Calculated properties

compound & symmetry & case & theory & remark & result \\
\hline
NaCaYF6 & P3 & - & r²SCAN & doubtful & hole effective mass (harmonic mean over directions) 2.103 m0 \\
C₁₆H₁₁IO & P1 & - & rVV10 & - & hole effective mass (harmonic mean over directions) 1.999 m0 \\
Ag₄Cd₂SnGeS₈ & Pm & P = 1.5 GPa & r²SCAN & - & hole effective mass (harmonic mean over directions) 0.462 m0 \\
AlO & Imm2 & under biaxial strain of -3% in the (010) plane & GGA-PBEsol & - & hole effective mass (harmonic mean over directions) 1.264 m0; ΔE vs. the undeformed cell 21.22 meV atom⁻¹; average of the two in-plane principal stresses (tension taken as positive) -7.708 GPa \\